Simulation summary

formula & case & theory & remark & result \\
\hline
the gas-phase dissociative ionization e⁻ + Si2H3 → SiHSiH + H⁺ + 2 e⁻ & parent molecule: disilenyl radical & CCSD(T)//ωB97X-D3(BJ) & not checked against measurements & E_th (thermochemical, 0 K) 15.71 eV \\
tetragonal (P42/nmc) HfO2 with Nb on 6.25% of the cation sites and N on 3.12% of the anion sites & stress-free, one quasi-random Hf30Nb2O62N2 cell & DFT (PBEsol) & not checked against measurements; the tetragonal cell is distorted, and is tetragonal only on average & shortest axis of the pseudocubic unit cell 5.049 Å; intermediate-length cell edge in the pseudocubic setting 5.080 Å; maximum pseudocubic lattice parameter 5.176 Å \\